| formula | space group | case | method | remark | result |
|---|---|---|---|---|---|
| trigonal Ca3SrNb2O9 | P-3m1 | - | AM05 | doubtful | hole mass (harmonic mean over directions) 1.892 m_e |
| Ga4Al2N5P | Cm | at 6 GPa | DFT-r2SCAN | - | longest distance from P to its first shell of neighbours 2.208 Å; change in volume -3.267 % |
| MnPt7 | R-3m | - | DFT-PBEsol | - | bulk modulus 266 GPa |
| C30H18 | P21/c | at 4 GPa | HSE06+D3 | - | longest distance from C to its first shell of neighbours 1.449 Å; change in volume -15.88 % |
| PbH4 | I-43m | - | HSE06+D3 | - | density 3.708 g/cm³; mean distance to the nearest neighbour 1.749 Å; mean distance from the Pb site to its 4 nearest neighbours 1.749 Å |
| triclinic C8H9NSe | P-1 | - | HSE06+D3(BJ) | doubtful: the cell isn't fully relaxed | lowest optical phonon at the zone centre (negative if imaginary) 46.10 cm⁻¹ |
| La2PdPtIn2N2 | P21/m | - | DFT-r2SCAN | - | density of states within about 0.4 eV of the Fermi level 0.325 states/eV per atom |
| tetragonal Na2InAlSe4 | I-4 | - | AM05 | - | lowest optical phonon at the zone centre (negative if imaginary) 55.01 cm⁻¹ |
| hexagonal TiFeAs | P-62m | - | DFT-PBEsol | - | lattice constant a 6.091 Å; lattice constant c 3.673 Å; density 7.540 g/cm³; mean distance to the nearest neighbour 2.427 Å |
| trigonal Mn6CN2 | P-31m | at 10 gigapascals | DFT-PBEsol | - | volume 9.0 Å³ per atom |
| monoclinic ordered InP0.375Sb0.625 | Cm | Cm ordered phase, 29% dissimilar pairs | MS-B86bl | doubtful: it includes the strain energy of another functional's geometry | energy relative to the Cm order with 54% unlike pairs 6.756 meV/atom |
| PbSi7C3Ge5 | R3m | at 8 GPa | DFT-HSE06 | - | volume 16.8 Å³ per atom |